Task: estimate the optB88-vdW result for the (010) face of Nb2AsP (#44) (thickness t = 5.1 Å).
Answer: electron work function 4.67 eV

Task: estimate the optB88-vdW result for an atomically thin sheet of PtHfS2Se2 (#6) (2-layer-thick film) (remark: doubtful).
Answer: conduction band minimum below the vacuum level 5.74 eV

Task: estimate the PBEsol result for GdAl2GaO6 (Cm).
Answer: formation enthalpy -2.82 eV atom⁻¹

Q: What does HSE06 give for α-ErLiO2?
A: The net magnetic moment μ is 0.75 μB/atom.

Task: estimate the rev-vdW-DF2 result for an atomically thin sheet of Cr2O5 (#59) (2-layer-thick film) (remark: doubtful).
Answer: average nearest-neighbor distance 1.682 Å, vertical distance between the top and bottom atoms 9.012 Å and mean interlayer distance 4.687 Å

Q: What does PBE give for a neutral In interstitial in InAlSb2 (R3m) (28-atom cell, from the pure elements) (remark: doubtful: it includes the strain energy of another functional's geometry)?
A: The defect formation enthalpy ΔHf is 1.86 eV.

Task: estimate the revPBE+D3(BJ) result for SnMg2Br6 (#12).
Answer: directionally averaged hole effective mass (harmonic mean) 1.188 m_e

Q: What does PBE give for a film, in (0001) orientation, of Co (approx. thickness 14 Å, Ni instead of the outermost Co)?
A: The electron work function is 4.86 eV.

Task: estimate the MACE-MPA-0 (machine-learned potential) result for BaSrZrTiO6 (I-4).
Answer: formation enthalpy -3.31 eV atom⁻¹

Q: What does LDA give for the (10-10) face of NiAs-type PdSb (thickness t = 10.6 Å)?
A: The electron work function is 4.79 eV.

Task: estimate the PBEsol result for the (010) surface of WMo (Cmmm) (4.4 Å film).
Answer: electron work function 4.55 eV

Q: What does revPBE give for the (100) face of SnHfSr2O6 (#87) (thickness t = 5.7 Å) (remark: doubtful: it includes the strain energy of another functional's geometry)?
A: The surface energy per unit area is 0.96 J/m2.

Q: What does LDA give for neutral V_W in WTaS3Se (#156) (24-atom simulation cell)?
A: The DOS within ~0.4 eV of EF is 0.611 states/eV per atom.

Q: What does r²SCAN give for the (001) face of SiSn (#51) (6.1 Å thick hydrogen-passivated film)?
A: The IP is 5.20 eV.

Task: estimate the RPBE+D3 result for an atomically thin sheet of 4H-SnSe2 (2-layer-thick film).
Answer: cleavage energy Ecl 0.28 J/m2

Q: What does PBEsol give for NbTaSi2C4 (#156)?
A: The DOS within ~0.4 eV of EF is 0.369 states/eV per atom.

Q: What does PBEsol give for Ni2BaAsP (#107)?
A: The lattice constant a is 3.961 Å, the c is 11.89 Å, the mass density is 6.421 g cm⁻³, the average nearest-neighbor distance is 2.472 Å and the shortest interatomic distance is 2.224 Å.

Task: estimate the LAK result for K2AgTaS4 (Fddd).
Answer: computed band gap Eg 2.87 eV

Task: estimate the r²SCAN result for N_C in GaMo2C MAX phase (25% N doping).
Answer: DOS within ~0.4 eV of EF 0.589 states/eV per atom

Q: What does r²SCAN give for NbRh (P4/mmm)?
A: The DOS within ~0.2 eV of EF is 0.787 states/eV per atom and the average vF is 6.302 10⁵ m/s.

Q: What does LDA give for neutral V_C (next to 4 Ti and 2 Zr) in TiZrC2 (#123) (32-atom simulation cell)?
A: The DOS within ~0.4 eV of EF is 0.267 states/eV per atom.

Q: What does LDA give for the (100) face of TiHfO4 (#12) (thickness t = 15.1 Å)?
A: The conduction band minimum below the vacuum level is 4.29 eV.

Q: What does PBEsol give for the (100) surface of TiGeSb (P4/nmm) (5.5 Å film)?
A: The DOS within ~0.2 eV of EF is 0.900 states/eV per atom.

Task: estimate the PBEsol result for Ba3Mo2O7 (I4/mmm) (remark: doubtful).
Answer: DOS within ~0.4 eV of EF 0.380 states/eV per atom